| Crystal | Case | Method | Remark | ΔE(quintet → singlet) excluding zero-point energy [eV] |
|---|---|---|---|---|
| gaseous IrFCl⁺ | quintet, cation of: chlorofluoroiridium | r²SCAN-D4//ωB97X-D3(BJ) | the singlet is spin-contaminated, so the true gap may differ much | 0.44 |
| gaseous Ru(NH2)⁺ | quintet, cation of: amidoruthenium | r²SCAN-D4//ωB97X-D3(BJ) | the singlet is spin-contaminated, so the true gap may differ much | 0.54 |